Calculated properties

Calculations on S on O's site in MgO (Fm-3m) (charge +1, spin 1/2, about D2h symmetry, nucleus: Mg with 5 O at 1.95 to 2.14 Å and 1 S at 2.31 Å, 2.31 Å from the atom with the most spin, mean of 2 alike) with r2SCAN on HSE06 geometries (remark: the isotropic part lacks core polarization) yield a ²⁵Mg Fermi contact term a_iso of 1.63 MHz and a ²⁵Mg axial hyperfine parameter b (A∥ = a + 2b) of -0.03 MHz.